MoO6W, two-dimensional crystal, +2% biaxial strain in its plane by DFT-PBEsol (remark: doubtful: the cell isn't fully relaxed) → ionization potential 8.91 eV
GeS3Sn, two-dimensional crystal, +3% biaxial strain in its plane by BLYP → ionization potential 5.70 eV